Computed values

Crystal; Symmetry; Functional; Result
Ca6SbP5; P31m; GGA-PBEsol; "photon energy at which the absorption coefficient reaches 10 μm⁻¹ 1.685 eV; optical reflectivity at a wavelength of 589 nm 43.08 %; index of refraction n for 193 nm light 1.558; optical extinction coefficient at a wavelength of 193 nm 1.736"
BiYO3; Pna21; r²SCAN; "photon energy at which the absorption coefficient reaches 10 μm⁻¹ 3.864 eV; optical reflectivity at a wavelength of 589 nm 16.46 %; index of refraction n for 589 nm light 2.365; optical extinction coefficient at a wavelength of 589 nm 0.000; index of refraction n for 193 nm light 2.308; optical extinction coefficient at a wavelength of 193 nm 1.472"